DFT results

Within r²SCAN, MnCoO2 in R-3m, no. 166 is found to have a bulk modulus of 181 GPa. Within r2SCAN+rVV10, HgIn2GaSnP5 in C2 is found to have a bulk modulus of 74 GPa. VCa2O4Cl in Pbcm, no. 57 was studied in r²SCAN, where its bulk modulus equals 64 GPa. Within r²SCAN, CaYAlTiO6 in P21 is found to have a bulk modulus of 200 GPa.